{"formula": "CoRhGe", "sg": "Cmcm", "xc": "r²SCAN", "calculated energy gap [eV]": 0.00}
{"formula": "ZnPo", "sg": "F-43m", "xc": "HSEsol", "calculated energy gap [eV]": 0.45}
{"formula": "CaBiBrCl", "sg": "R-3m", "xc": "HSE06", "calculated energy gap [eV]": 1.08}
{"formula": "KLaIrH5", "sg": "P4/nmm", "xc": "HSE06", "calculated energy gap [eV]": 0.71}